Calculated properties

Task: estimate the r²SCAN ΔSCF on r²SCAN+rVV10 geometries result for a surface O atom (bonded to Hf, and to Hf of the adsorbate; accepting an H bond from O; level with the adsorbate-free surface's top heavy atom) beside the adsorbed product of the step O-Hf(C5H5)(NMe2)2* + O3 → O-Hf(C5H5)(NMe2)(NMeCH2-OOOH)* (earlier: HfCp(NMe2)3 binds at O-H and loses NMe2 as HNMe2) on hydroxylated (-111) surface of monoclinic HfO2 with 2.3 terminal and 2.3 bridging OH groups per nm² (coverage = 0.76/nm2) (remark: its lab check passed, but had no case like this; the product may have lower forms).
Answer: core-level O 1s binding energy (from the vacuum level of the adsorbate-free surface, calibrated to one measured line) 534.72 eV, core-level O 1s binding-energy shift (relative to the substrate's own line) -0.48 eV, initial-state part of the O 1s shift (relative to the substrate's own line) -0.47 eV and final-state (screening) part of the O 1s shift (relative to the substrate's own line) -0.01 eV